{"compound": "orthorhombic Ba2SiO4", "space_group": "Pnma", "method": "r2SCAN+rVV10", "calculated widest gap near the Fermi level [eV]": 5.410, "calculated gap between filled and empty levels [eV]": 5.410}